* Sn on Ga's site with added F near the interface of amorphous Al2O3 on amorphous InGaZnO4, 0.6 Å into the amorphous InGaZnO4 from interface 1: r2SCAN (remark: one site in one model; not checked against measurements) binding energy (positive if bound) relative to interstitial F 6.3 Å into the amorphous InGaZnO4, Fermi level at the VBM of amorphous InGaZnO4 -1.72 eV, F binding energy relative to interstitial F 6.3 Å into a-InGaZnO4, positive if bound, E_F at midgap of a-InGaZnO4 -0.94 eV